DFT results

Crystal & System & Functional & Remark & Result \\
\hline
clean tungsten (110) surface & reaction HfCp(NMe2)3 → Hf(C5H5)(NMe2)2* + NMe2* (HfCp(NMe2)3 = (cyclopentadienyl)tris(dimethylamido)hafnium) at a full inhibitor layer of hexanethiol (bound by HexSH → C6H13S* + ½ H2; 6.1 per nm²), less one molecule per cell,, slab cell with a surface area of 1.48 nm² & rev-vdW-DF2//r²SCAN+rVV10 & not checked against measurements; from a constrained structure, not a true saddle; the inhibitors move aside, over an unknown barrier; the reference layer relaxed to a lower form & transition-state energy (relative to the separated reactants) 8.53 eV; activation barrier (from the adsorbed state) 9.22 eV; shift of the transition-state energy by the inhibitor (inhibited less uninhibited surface, each at its best site) 10.91 eV \\
hydroxylated m-ZrO2(-111) with 4.5 × 10¹⁴ bridging OH/cm² & reaction [C4H10O3P]H* + MoCl5 → [C4H10O3P]MoCl4* + HCl at a full inhibitor layer of butylphosphonic acid (bound by BuPO3H2 + OH* → PC4H10O3* + H2O; 4.5 per nm²), less one molecule per cell,, slab cell with a surface area of 1.33 nm² & rev-vdW-DF2//r²SCAN+rVV10 & not checked against measurements; an unconfirmed saddle; the reference layer relaxed to a lower form & transition-state energy (relative to the separated reactants) 0.29 eV; activation barrier (from the adsorbed state) 0.91 eV \\
amorphous SiO2 with 4.1 OH/nm² & reaction O-H* + HfCp(NMe2)3 → O-Hf(C5H5)(NMe2)2* + HNMe2 (HfCp(NMe2)3 = (cyclopentadienyl)tris(dimethylamido)hafnium) at a full inhibitor layer of (dimethylamino)trimethylsilane (bound by SiMe3(NMe2) + H* → SiC3H9* + C2H7N; 2.8 per nm²), slab cell with a surface area of 1.45 nm² & optB88-vdW//r²SCAN+rVV10 & not checked against measurements; from a constrained structure, not a true saddle; one patch of a glass that a learned potential made; the slab has a lower form & transition-state energy (relative to the separated reactants) 1.31 eV; activation barrier (from the adsorbed state) 2.24 eV; shift of the transition-state energy by the inhibitor (inhibited less uninhibited surface, each at its best site) 3.22 eV \\
clean ruthenium (0001) surface & reaction Hf(OtBu)4 → Hf(OtBu)3* + OtBu* (Hf(OtBu)4 = tetrakis(tert-butoxo)hafnium) at a full inhibitor layer of (dimethylamino)trimethylsilane (bound by SiMe3(NMe2) → SiC5H14N* + ½ H2; 1.9 per nm²), less one molecule per cell,, slab cell with a surface area of 1.57 nm² & rev-vdW-DF2//r²SCAN+rVV10 & not checked against measurements; an unconfirmed saddle & transition-state energy (relative to the separated reactants) 0.73 eV; activation barrier (from the adsorbed state) 1.70 eV; shift of the transition-state energy by the inhibitor (inhibited less uninhibited surface, each at its best site) 2.39 eV \\
amorphous Si3N4, surface groups: 4.3 NH2/nm² + 4.3 NH/nm² & reaction MoOF4 → MoOF3* + F* at a full inhibitor layer of acetic acid (bound by AcOH + NH2* → C2H3O2* + NH3; 4.3 per nm²), slab cell with a surface area of 1.16 nm² & HSE06-D3(BJ)//r²SCAN+rVV10 & not checked against measurements; from a constrained structure, not a true saddle; its edge-sharing tetrahedra may be unusually reactive; one patch of a glass that a learned potential made; the slab has a lower form; the true top may be higher & transition-state energy (relative to the separated reactants) -0.02 eV; activation barrier (from the adsorbed state) 1.20 eV; shift of the transition-state energy by the inhibitor (inhibited less uninhibited surface, each at its best site) 0.39 eV \\
amorphous HfO2 with 6.7 OH per nm² & reaction O-H* + MoO2Cl2 → O-MoO2Cl* + HCl at a full inhibitor layer of butylphosphonic acid (bound by BuPO3H2 + OH* → PC4H10O3* + H2O; 3.3 per nm²), 1.19 nm² cell & ωB97M-V//r²SCAN+rVV10 & not checked against measurements; one patch of a glass that a learned potential made & transition-state energy (relative to the separated reactants) -0.01 eV; activation barrier (from the adsorbed state) 0.83 eV; shift of the transition-state energy by the inhibitor (inhibited less uninhibited surface, each at its best site) 1.08 eV; reaction energy (from the separated reactants to the adsorbed products) -0.12 eV; reaction energy (from the separated reactants to the separated products) -0.02 eV \\
amorphous TiO2 with 4.1 OH/nm² & reaction [C6H6N]* + Ru(tmm)(CO)3 → [C6H6N]Ru(tmm)(CO)2* + CO (Ru(tmm)(CO)3 = tricarbonyl(trimethylenemethane)ruthenium) at a full inhibitor layer of aniline (bound by aniline + OH* → C6H6N* + H2O; 2.7 per nm²), slab cell with a surface area of 1.46 nm² & optB88-vdW//r²SCAN+rVV10 & not checked against measurements; an unconfirmed saddle; one patch of a glass that a learned potential made & transition-state energy (relative to the separated reactants) 0.77 eV; activation barrier (from the adsorbed state) 1.85 eV \\
clean copper (111) surface & reaction MoCl5 → MoCl4* + Cl* at a full inhibitor layer of butylphosphonic acid (bound by BuPO3H2 → PC4H10O3* + ½ H2; 5.4 per nm²), slab cell with a surface area of 1.48 nm² & rev-vdW-DF2//r²SCAN+rVV10 & not checked against measurements; a higher saddle may lie on the way; a lower path may exist; from a constrained structure, not a true saddle; the inhibitors move aside, over an unknown barrier; the top may be a constrained point on the way into the layer & transition-state energy (relative to the separated reactants) 2.62 eV; shift of the transition-state energy by the inhibitor (inhibited less uninhibited surface, each at its best site) 5.01 eV \\